Calculated properties

## LaIr₂As₂ (space group P4/nmm, No. 129), iridium 4f core state, reference: iridium, in space group 225
r²SCAN results
binding energy from the Fermi level: 60.23 eV
binding energy shift: -0.57 eV
initial state part of the shift: -0.74 eV
screening part of the shift: 0.17 eV